DFT results

Au on Nb(110) in pseudomorphic registry
functional: DFT (PBEsol)
remark: the same calculation in r2SCAN+rVV10 missed its lab check on wetting
formation energy per atom of monolayer 1 relative to the unstrained bulk metal (negative = wetting): -0.75 eV
energy per atom to add ML 2, referenced to strain-free bulk metal: -0.09 eV
energy per atom to add ML 3, referenced to strain-free bulk metal: 0.06 eV
change in surface free energy from the first ML at 0 K, with the metal chemical potential set to the bulk metal: -1.59 J m⁻²
binding energy per atom of the first monolayer relative to free atoms (positive = bound): 4.49 eV
first-monolayer subsurface energy relative to the surface overlayer, per atom (negative if burial is favoured): 0.89 eV

c-CH<sub>2</sub>CH<sub>2</sub>CH<sub>2</sub>CHCHCH/Rh(211)
functional: rev-vdW-DF2
d(C_ads–Rh_surf), shortest: 2.11 Å
maximum C-C bond length within the adsorbate: 1.53 Å

CHNC on Ru(0001)
functional: optB88-vdW//rev-vdW-DF2
remark: the same calculation in rev-vdW-DF2 missed its lab check
formation energy E<sub>f</sub> with respect to gaseous CH<sub>4</sub>, NH<sub>3</sub> and H<sub>2</sub>: 3.09 eV

m-hafnium oxide, Au<sub>i</sub>, total magnetic moment 0 μB for q = +1 and 1 μB for q = 0
functional: r2SCAN meta-GGA
remark: one charge is never the lowest (negative U); the host also self-traps holes; such energies were too low in their lab check
vertical photoluminescence energy for hole capture at charge 0: 2.09 eV
vertical hole photoionization energy of the defect in charge state +1: 4.33 eV

F-substituted PtSi(011) (Si-terminated, one Si → F, site depth 5.1 Å), indexed with b < a < c
functional: RPBE on rescaled rev-vdW-DF2 geometries
remark: the same calculation in rev-vdW-DF2 missed its lab check on pure metals
E<sub>sub</sub> (F from HF(g) − ½H<sub>2</sub>(g), Si to Si(s)): 2.58 eV

aqueous conversion of [Ni(C3H3O4)(H2O)4]⁺ (octahedral, triplet, ligand bound by 2 carboxyl O, protonated at carboxyl O) to [Ni(C3H3O4)(H2O)5]⁺ (octahedral, triplet, ligand bound by 1 carboxyl O, protonated at carboxyl O), balanced by liquid water; ligand, in any protonation state: malonate
functional: PBE0-D3(BJ)/SMD//B3LYP-D4 with no outer waters
remark: not checked against measurements
standard-state Gibbs free energy change (25 °C): -0.4 kJ mol⁻¹

a-InGaZnO<sub>4</sub>, O atom (bonded to 2 Ga and 1 Zn; 3.30 Å from the defect) at an O vacancy holding one H (charge +1; as H on metal; the missing O was bonded to 1 In and 2 Zn; nearest metals Zn at 2.0 Å, In at 2.1 Å, Zn at 2.3 Å, Ga at 2.8 Å and Ga at 3.0 Å)
functional: LAK on r²SCAN geometries
remark: such values missed their lab check; a learned potential made the glass
¹⁷O quadrupolar coupling constant C_Q: 5.75 MHz

Co4SnSb12 [Im-3], r2SCAN structure
functional: HSE06 + Boltzmann transport with a constant mean free path
remark: the same calculation in r2SCAN missed its lab check
1/(e·abs(mean R<sub>H</sub>)) at 295 K: 1.66 ×10²² cm⁻³
295 K Hall mobility per nm of MFP: 1.38 cm²/(V s)